First-principles data

hcp calcium, (10-10)-oriented single crystal, current direction [-12-10], completely diffuse boundary scattering at the surfaces by r2SCAN + a Boltzmann size-effect model → thin-film resistivity at 295 K and 5 nm thickness 23.1 μΩ-cm, thin-film resistivity at 295 K and 10 nm thickness 17.0 μΩ-cm, thin-film resistivity at 295 K and 20 nm thickness 13.3 μΩ-cm
hcp rhenium, J ⟂ [-12-10] within the (10-10) surface plane, single crystal, Fuchs-Sondheimer-type diffuse surfaces with p = 0 by PBEsol + a Boltzmann size-effect model (remark: the lattice has imaginary phonons at 295 K in one or more functionals) → thin-film resistivity at 295 K and 5 nm thickness 13.9 μΩ-cm, thin-film resistivity at 295 K and 10 nm thickness 11.8 μΩ-cm, thin-film resistivity at 295 K and 20 nm thickness 10.6 μΩ-cm
Pt2CuIn [P4/mmm], averaged over orientations, single crystal with fully diffuse surfaces by r2SCAN + a Boltzmann size-effect model (remark: not checked against measurements; its bulk resistivity comes from a calculation that missed its lab check) → thin-film resistivity at 295 K and 5 nm thickness 22.0 μΩ-cm, thin-film resistivity at 295 K and 10 nm thickness 15.3 μΩ-cm, thin-film resistivity at 295 K and 20 nm thickness 11.6 μΩ-cm, thin-film resistivity at 295 K and 50 nm thickness 9.16 μΩ-cm
rhombohedral GaCu2Sr [R-3m, #166], no grain boundaries, completely diffuse surface scattering, orientation average by PBEsol + a Boltzmann size-effect model (remark: not checked against measurements; its bulk resistivity comes from a calculation that missed its lab check) → thin-film resistivity at 295 K and 5 nm thickness 44.7 μΩ-cm, thin-film resistivity at 295 K and 10 nm thickness 34.8 μΩ-cm, thin-film resistivity at 295 K and 20 nm thickness 29.6 μΩ-cm, thin-film resistivity at 295 K and 50 nm thickness 26.5 μΩ-cm
tetragonal Cu2As [P4/nmm, #129], J ⟂ [1-10] within the (111) surface plane, single crystal, Fuchs-Sondheimer-type diffuse surfaces with p = 0 by r2SCAN + a Boltzmann size-effect model (remark: not checked against measurements; its bulk resistivity comes from a calculation that missed its lab check) → thin-film resistivity at 295 K and 5 nm thickness 28.6 μΩ-cm, thin-film resistivity at 295 K and 10 nm thickness 22.7 μΩ-cm, thin-film resistivity at 295 K and 20 nm thickness 19.5 μΩ-cm
hcp magnesium [P6_3/mmc, #194], J ⟂ [0001] within the (11-20) surface plane, single crystal, Fuchs-Sondheimer-type diffuse surfaces with p = 0 by r2SCAN + a Boltzmann size-effect model → thin-film resistivity at 295 K and 5 nm thickness 14.4 μΩ-cm, thin-film resistivity at 295 K and 10 nm thickness 9.77 μΩ-cm, thin-film resistivity at 295 K and 20 nm thickness 7.13 μΩ-cm
L12 Rh3Ta, (001)-oriented single crystal, current direction [100], completely diffuse boundary scattering at the surfaces by r2SCAN + a Boltzmann size-effect model (remark: not checked against measurements; its bulk resistivity comes from a calculation that missed its lab check) → thin-film resistivity at 295 K and 5 nm thickness 18.0 μΩ-cm, thin-film resistivity at 295 K and 10 nm thickness 13.3 μΩ-cm, thin-film resistivity at 295 K and 20 nm thickness 10.7 μΩ-cm
D022 TaNi3 [I4/mmm], (001) top surface, current in that plane and perpendicular to [100], single crystal with fully diffuse surfaces by r2SCAN + a Boltzmann size-effect model (remark: not checked against measurements; its bulk resistivity comes from a calculation that missed its lab check) → thin-film resistivity at 295 K and 5 nm thickness 18.4 μΩ-cm, thin-film resistivity at 295 K and 10 nm thickness 14.0 μΩ-cm, thin-film resistivity at 295 K and 20 nm thickness 11.5 μΩ-cm
tungsten aluminum boride MAB phase, (010)-oriented single crystal, current direction [001], completely diffuse boundary scattering at the surfaces by r2SCAN + a Boltzmann size-effect model (remark: not checked against measurements; its bulk resistivity comes from a calculation that missed its lab check) → thin-film resistivity at 295 K and 5 nm thickness 32.1 μΩ-cm, thin-film resistivity at 295 K and 10 nm thickness 26.4 μΩ-cm, thin-film resistivity at 295 K and 20 nm thickness 23.4 μΩ-cm
cubic Rh3Nb [Pm-3m, #221], (110)-oriented single crystal, current direction [001], completely diffuse boundary scattering at the surfaces by r2SCAN + a Boltzmann size-effect model (remark: not checked against measurements; its bulk resistivity comes from a calculation that missed its lab check) → thin-film resistivity at 295 K and 5 nm thickness 16.5 μΩ-cm, thin-film resistivity at 295 K and 10 nm thickness 12.8 μΩ-cm, thin-film resistivity at 295 K and 20 nm thickness 10.7 μΩ-cm
L12 Al3Zr [Pm-3m], averaged over orientations, single crystal with fully diffuse surfaces by r2SCAN + a Boltzmann size-effect model (remark: not checked against measurements; its bulk resistivity comes from a calculation that missed its lab check) → thin-film resistivity at 295 K and 5 nm thickness 18.9 μΩ-cm, thin-film resistivity at 295 K and 10 nm thickness 14.4 μΩ-cm, thin-film resistivity at 295 K and 20 nm thickness 12.0 μΩ-cm, thin-film resistivity at 295 K and 50 nm thickness 10.6 μΩ-cm
half-Heusler BiNiMg, no grain boundaries, completely diffuse surface scattering, orientation average by RPBE + a Boltzmann size-effect model (remark: not checked against measurements; its bulk resistivity comes from a calculation that missed its lab check) → thin-film resistivity at 295 K and 5 nm thickness 23.1 μΩ-cm, thin-film resistivity at 295 K and 10 nm thickness 17.4 μΩ-cm, thin-film resistivity at 295 K and 20 nm thickness 14.3 μΩ-cm, thin-film resistivity at 295 K and 50 nm thickness 12.5 μΩ-cm
WRh3 [P63/mmc], averaged over orientations, single crystal with fully diffuse surfaces by r2SCAN + a Boltzmann size-effect model (remark: not checked against measurements; its bulk resistivity comes from a calculation that missed its lab check) → thin-film resistivity at 295 K and 5 nm thickness 33.6 μΩ-cm, thin-film resistivity at 295 K and 10 nm thickness 27.6 μΩ-cm, thin-film resistivity at 295 K and 20 nm thickness 24.5 μΩ-cm, thin-film resistivity at 295 K and 50 nm thickness 22.6 μΩ-cm
cubic Au3Cu [Pm-3m, #221], J ⟂ [100] within the (001) surface plane, single crystal, Fuchs-Sondheimer-type diffuse surfaces with p = 0 by r2SCAN + a Boltzmann size-effect model (remark: not checked against measurements; its bulk resistivity comes from a calculation that missed its lab check) → thin-film resistivity at 295 K and 5 nm thickness 13.1 μΩ-cm, thin-film resistivity at 295 K and 10 nm thickness 9.60 μΩ-cm, thin-film resistivity at 295 K and 20 nm thickness 7.40 μΩ-cm
B19 MoIr [Pmma], (001) top surface, current along [010], single crystal with fully diffuse surfaces by r2SCAN + a Boltzmann size-effect model (remark: not checked against measurements; its bulk resistivity comes from a calculation that missed its lab check; the phonons aren't converged) → thin-film resistivity at 295 K and 5 nm thickness 16.4 μΩ-cm, thin-film resistivity at 295 K and 10 nm thickness 14.2 μΩ-cm, thin-film resistivity at 295 K and 20 nm thickness 12.8 μΩ-cm
Ni5Ga3 [Cmmm], averaged over orientations, single crystal with fully diffuse surfaces, with the a axis shorter than b by RPBE + a Boltzmann size-effect model (remark: not checked against measurements; its bulk resistivity comes from a calculation that missed its lab check) → thin-film resistivity at 295 K and 5 nm thickness 29.8 μΩ-cm, thin-film resistivity at 295 K and 10 nm thickness 23.2 μΩ-cm, thin-film resistivity at 295 K and 20 nm thickness 19.7 μΩ-cm, thin-film resistivity at 295 K and 50 nm thickness 17.6 μΩ-cm